DFT results

With LDA, we obtain for Ga5Al2As3Sb4 (R3m) a calculated band gap of 0.00 eV. Calculations on monoclinic NbTaCu₂Al₄ intermetallic (#5) with r2SCAN yield a formation energy of -0.15 eV per atom.